{"formula": "CaF3Li", "sg": "No. 221", "xc": "r2SCAN", "energy of formation [eV/atom]": -3.7}
{"formula": "Nb2Se5Te3W2", "sg": "No. 156", "xc": "rev-vdW-DF2", "energy of formation [eV/atom]": -0.5}
{"formula": "MnO4Si", "sg": "No. 65", "xc": "PBE", "remark": "not the ground state", "energy of formation [eV/atom]": -2.1}
{"formula": "KGeI3", "sg": "Pm-3m", "xc": "PBEsol", "energy of formation [eV/atom]": -0.9}